Computed values

At the DFT-r2SCAN level, Naᵢ migration in V₂N (P3̄1m) shows a Bader charge of Na (at the transition state) of 0.65 e, a magnetic moment of Na (at the transition state) of 0 μB, a relaxation volume (at the transition state) of 14.6 Å³, a shortest Na-V distance (at the transition state) of 2.20 Å and a shortest Na-N distance (at the transition state) of 2.27 Å.
According to r2SCAN+rVV10, a neutral S atom on C's site in 4H-SiC(112̄0) with hydrogen surface termination (1.07 nm² cell) (remark: the dopant has lost some of that site's bonds) has a change in the cell's outward dipole (with S in the top atomic layer, from the slab with S in the fifth atomic layer) of 0.06 e Å and a change in the cell's outward dipole (with S in the top atomic layer, without that site's H, from the slab with S in the fifth atomic layer) of -0.11 e Å.
According to rev-vdW-DF2, a stack of two antiparallel PtS₂ monolayers slipping from the AbC AcB to the AbC BaC stacking sequence (at +4% biaxial strain, sites lettered from the bottom, anions in capitals) (remark: not checked against measurements) has a peak interlayer shear stress of 587 MPa.
According to r2SCAN+rVV10, the band of the C-C stretch of CH3 bonded to C (one mode per cell) at the reacting site after the step O-SiMe3* + AlMe2(OiPr) → O-AlMe(OiPr)* + SiMe4 (earlier: SiMe3(NMe2) binds at O-H and loses NMe2 as HNMe2) on OH-terminated α-cristobalite SiO₂(101) with 4.9 single Si-OH groups per nm² (1.6 nm² cell) (remark: not checked against measurements; the product may have lower forms) has an infrared intensity (per cell, field normal to the surface) of 0.0 km/mol.
At the r2SCAN+rVV10 level, a bilayer of GaSe-type Ga2SeTe (Se-Ga-Ga-Te from the bottom) sliding from AbbA BccB to AbbA CaaC stacking (sites lettered from the bottom, anions in capitals) shows a lattice constant (fixed at the lone layer's) of 3.914 Å.
According to ωB97X-D3(BJ), TiH₂F₂ + AlH₃ → TiH₃F + AlH₂F (gas-phase ligand exchange) has a Ti-H distance (new bond in the first product) of 1.69 Å, a Ti-H Mayer bond order (new bond in the first product) of 0.97, a Hirshfeld charge on the Ti in the first product of 0.62 e, a Al-F distance (new bond in the second product) of 1.66 Å, a Al-F Mayer bond order (new bond in the second product) of 1.08 and a Hirshfeld charge on the Al in the second product of 0.61 e.
At the PBEsol ΔSCF on r2SCAN geometries level, Mg on Hf's site next to S on O's site in monoclinic HfO2 (P21/c) (charge 0, on the O site with 3 Hf at 2.04 to 2.14 Å, atom: S with 1 O at 1.70 Å, 3 Hf at 2.50 to 2.65 Å and 1 Mg at 2.66 Å, part of the defect) (remark: such values missed their lab check, which had only other elements) shows a core-level S 2p binding-energy shift (relative to S on O's site at charge 0) of 2.37 eV.
According to ωB97M-V/C-PCM//B3LYP-D4, the hydrolysis of the Si–O bond of Si(OH)F₂-OH in aqueous solution (3 further explicit waters, in pure water, associative path) (remark: this method missed its lab check) has a Gibbs energy of the first intermediate relative to the separated reactants (adduct, 25 °C) of 20.0 kJ/mol, a Gibbs energy of the second transition state relative to the separated reactants (H transfer, 25 °C) of 32.9 kJ/mol, a Gibbs energy of the second intermediate relative to the separated reactants (adduct, 25 °C) of 38.6 kJ/mol, a Gibbs energy of the third transition state relative to the separated reactants (H transfer, 25 °C) of 32.9 kJ/mol and a Gibbs energy of the third intermediate relative to the separated reactants (adduct, 25 °C) of 20.6 kJ/mol.
At the r2SCAN+rVV10 on rescaled rev-vdW-DF2 geometries level, arsenic replacing one titanium atom 1.3 Å below the silicon-terminated (021) face of C49-TiSi₂ (axes a < c < b, As relaxes off the site) (remark: the same calculation in rev-vdW-DF2 missed its lab check on pure metals; the real surface would probably be partly covered by its own adatoms; metastable, as the impurity lies lower away from the site) shows a substitution energy (As taken from gaseous AsH3 minus 3/2 H2, Ti returned to solid Ti) of 1.97 eV.
At the DFT-r2SCAN level, a Ga atom (neighbours O at 1.91, 1.92, 1.94 and 2.02 Å; H at 1.60 Å; nearest metal Ga at 2.93 Å; 1.6 Å from the defect) at an O vacancy holding one H (charge -1; as H on metal; the missing O was bonded to 1 In and 2 Ga; nearest metals Ga at 1.7 Å, Ga at 2.1 Å, Ga at 2.5 Å, In at 3.2 Å and In at 3.4 Å) in amorphous multicomponent oxide with In, Ga and Zn cations in a mole ratio of 1:2:1 (remark: such values missed their lab check; a learned potential made the glass; metals trap two of the electrons, and in HSE06 such forms are almost never as stable as charge +1; includes a lasting rearrangement of the glass) shows a quadrupole coupling C_Q of ⁷¹Ga of 7.9 MHz and a field-gradient asymmetry η of 0.83.
According to PBEsol on r2SCAN geometries, a recoiling N atom in BN (F4̄3m) (bonded to 4 B, 184-atom cell at 0 K, kicked along [1 0.08 0.09], 55° from pointing at a bonded neighbour, on a line that passes 0.5 Å from the N atom 3.6 Å ahead, one trajectory after a recoil of 29.7 eV) (remark: not checked against measurements) has a potential energy over the perfect crystal's (at the trajectory's highest frame) of 24.67 eV.
At the PBEsol on rescaled r2SCAN geometries level, Br trapped at a vacancy of Zr in ZrN (Fm-3m) (Br next to 6 N and 4 Zr) (remark: not checked against measurements; the small cell strains the interstitial, raising its energy) shows a binding energy of interstitial Br to the vacancy (positive if they attract, without zero-point energy) of 4.76 eV and a binding energy of interstitial Br to the vacancy (positive if they attract, with zero-point energy from r2SCAN) of 4.77 eV.
At the r2SCAN+rVV10 level, a polar orthorhombic Hf₀.₅Zr₀.₅O₂(111) thin film (space group Pca2_1) with rhodium (111) top and bottom electrodes shorted together (6 cation planes thick, ordered alloy, fcc Rh strained to fit the film, abrupt single-domain model, polarization counted from cubic fluorite, polarized from bottom to top, with one O vacancy just under cation plane 3 from the bottom (by its place in the cubic fluorite), on a site that is threefold in the bulk, one per 45 Å², neutral cell) (remark: not checked against measurements; includes a local reversal of the film's polarization; the defect may be spread over several sites; includes a change in the film far from the defect; includes a slide or shear of the stack; includes the electrode's rearranging) shows a vacancy formation energy (relative to O2 at 0 K, uncorrected) of 4.78 eV.
At the DFT-PBEsol level, an added Pt atom in CoSi₂ (Fm3̄m) (having taken the site of one Co, which it pushed off) (remark: not checked against measurements; a lower pair with a displaced host atom isn't counted; probably only metastable against splitting into two defects) shows a formation energy relative to that of Pt's most stable site (extreme Co-rich limit, where a native defect costs no energy) of 0.21 eV, a formation energy relative to that of Pt's most stable site (extreme Si-rich limit, where a native defect costs no energy) of 1.06 eV and a formation energy relative to that of Pt's most stable site (chemical potentials midway between their two extremes) of 0.63 eV.
At the DFT-HSE06 level, a Si atom (bonded to 1 O at 1.65 Å and 3 Si at 2.37 to 2.49 Å; 1.3 Å from the defect's centre; 0.4 Å into the Si from the Si/SiO2 interface at the channel's upper face) at an O vacancy (charge 0; 0.1 Å into the amorphous SiO2 from the Si/SiO2 interface at the channel's upper face) in a stack of HfO₂/SiO₂ bilayer on (001) silicon (remark: one small model of the interface) shows an intrinsic-atomic-orbital (IAO) charge of Si (ground state) of 0.56 e.
At the r2SCAN ΔSCF level, an O atom (neighbours Ga at 1.86 Å (which has 5 O), Ga at 1.88 Å (5 O), Zn at 2.10 Å (4 O), In at 2.14 Å (6 O)) in amorphous multicomponent oxide with In, Ga and Zn cations in a mole ratio of 2:1:1 (defect-free, quenched sample 8) (remark: not checked against measurements; a learned potential made the glass) shows a core-level O 1s binding-energy shift (relative to its element's mean in the defect-free film) of 0.89 eV.
At the DFT-HSE06 level, the Te_Si–S_Si pair in Si (charge +1, spin 1/2, about Cs symmetry, nucleus: Si with 1 S at 2.29 Å and 3 Si at 2.33 to 2.36 Å, 3.97 Å from the atom with the most spin) (remark: probably depends on the cell's size; sensitive to the k-mesh; the isotropic part lacks core polarization) shows a principal ²⁹Si hyperfine value (smallest in size) of -12.1 MHz, a principal ²⁹Si hyperfine value (middle in size) of -12.4 MHz and a principal ²⁹Si hyperfine value (largest in size) of -34.4 MHz.
At the HSE06 on r2SCAN geometries level, an O atom (bonded to 4 Zn; to 5 Zn without the defect; 3.74 Å from the defect) at interstitial H (charge -1; as a hydroxyl; nearest metals Zn at 2.3 Å, Zn at 2.4 Å, Zn at 2.6 Å, Ga at 2.6 Å and Zn at 2.6 Å) in amorphous Ga-Zn oxide (Ga:Zn = 1:5) (remark: such values missed their lab check; a learned potential made the glass; metals trap two of the electrons, and in HSE06 such forms are almost never as stable as charge +1; includes a lasting rearrangement of the glass; the sign means little, as η is near 1) shows a quadrupole coupling C_Q of ¹⁷O of 2.11 MHz.
According to DFT-r2SCAN, Ni (Fm3̄m) (in shear on (001) along [110], other stresses relaxed) has a true shear stress (at 1.4% shear strain) of 2.08 GPa, a true shear stress (at 3.5% shear strain) of 5.11 GPa, a true shear stress (at 7% shear strain) of 9.70 GPa, a true shear stress (at 10.5% shear strain) of 13.5 GPa and a true shear stress (at 14% shear strain) of 16.3 GPa.
At the ωB97M-V/C-PCM//B3LYP-D4 level, aqueous-phase Si–O bond scission in the SiO₂ cluster model Si(OSiH₃)₂F-OSiH₃ by CH3COOH (3 further explicit waters, etchant at 1 mol/L, associative path) (remark: this method missed its lab check) shows a Gibbs energy of the reactant complex relative to the separated reactants (25 °C) of 33.7 kJ/mol, a Gibbs energy of the first transition state relative to the separated reactants (Si-O forms, 25 °C) of 65.6 kJ/mol, a Gibbs energy of the intermediate relative to the separated reactants (adduct, 25 °C) of 62.2 kJ/mol, a Gibbs energy of the second transition state relative to the separated reactants (Si-O breaks and H transfer, 25 °C) of 80.7 kJ/mol and a Gibbs energy of the product complex relative to the separated reactants (25 °C) of 72.6 kJ/mol.
According to RPBE on rescaled PBEsol geometries, the step along [001] on the (110) surface of Rh (Fm-3m) (unreconstructed, one layer high) (remark: not checked against measurements; not converged with the slab's thickness or the k-mesh; not resolved from the numerical error) has a step-step repulsion coefficient A (in an energy per length of A/w² for terraces of width w) of 80 meV Å.
At the r2SCAN on HSE06 geometries level, Mn on Ti's site in anatase TiO2 (I41/amd) (charge 0, spin 3/2, about D2d symmetry, nucleus: O with 1 Mn at 1.90 Å and 2 Ti at 1.93 to 1.99 Å, 1.9 Å from the atom with the most spin, mean of 4 alike) shows a quadrupole coupling eQVzz/h of ¹⁷O of -3.61 MHz and a net spin on the atom (in its Voronoi cell) of 0.024 electrons.
According to DFT-PBEsol, Y on Ti's site in rock-salt TiC (Fm-3m) (remark: not checked against measurements) has a relaxation volume of 10.2 Å³, a slope of the formation energy with tensile biaxial strain in the (001) plane of -266 meV/% and a slope of the formation energy with tensile strain under uniaxial stress along [100] of -109 meV/%.
According to r2SCAN-D4/SMD//B3LYP-D4, the aqueous cleavage of the Si-O bond of Si(CF3)(OH)2-OSiH3 (a cluster model of a low-k film or a silane's monolayer) by water (3 further explicit waters, in pure water, associative path) (remark: this method missed its lab check; the change with temperature is unreliable) has a log10 of the Eyring rate per bond in s⁻¹ (80 °C, in pure water) of 5.7 and a log10 of the Eyring rate per bond in s⁻¹ (160 °C, in pure water) of 5.4.